CCSD(T)//ωB97X-D3(BJ) gives the gas-phase electron-impact dissociative ionization ZrBr + e⁻ → Zr⁺ + Br + 2e⁻ (remark: not checked against measurements; includes a large, rough spin-orbit shift; a ground state's spin is unsure; an atom's spin-orbit lowering may be too small) an Eth (thermochemical, 0 K) of 10.45 eV.
PBE0-D3(BJ)//ωB97X-D3(BJ) predicts that the gas-phase ion-pair formation e⁻ + GaEtCl → GaCl⁻ + C2H5⁺ + e⁻ (remark: not checked against measurements) has an Eth (thermochemical, 0 K) of 8.61 eV.